Calculated properties

[rev-vdW-DF2] Cr(CO)₆ on the bare TiN(100) surface, associative (non-dissociative) adsorption at 0.86 nm⁻²: min. d(C–Ti), adsorbate C to surface Ti = 2.14 angstrom